First-principles data

[EV93] Ga3YN4 in I-42m, No. 121: calculated direct gap E_g,dir = 2.362 eV
[rSCAN] NaH2N in P-42_1m, No. 113, -1.5% equibiaxial strain in (001), other strain components zero: calculated direct gap E_g,dir = 3.145 eV
[HSE] ordered Sc0.5Al0.25Ga0.25N in C2/m, No. 12, (001)-plane biaxial strain: +1.2%: calculated direct gap E_g,dir = 2.705 eV
[HSE] ordered In0.6Al0.4P0.6As0.4 in Imm2, No. 44, (001)-plane biaxial strain: +1%: calculated direct gap E_g,dir = 1.573 eV, E_strained − E_unstrained = 1.573 meV atom⁻¹, average in-plane normal stress (+ tensile, − compressive) = 1.020 GPa
[TASK] PtLaSb in F-43m, No. 216: calculated direct gap E_g,dir = 0.330 eV
[GGA-PBEsol] Zr2CN4 in P-3m1: calculated direct gap E_g,dir = 2.234 eV
[HSE] MoSrO4 in Cmcm, No. 63: calculated direct gap E_g,dir = 5.404 eV
[DD-RSH-CAM] SnBa2O4 in Pbam, No. 55: calculated direct gap E_g,dir = 5.281 eV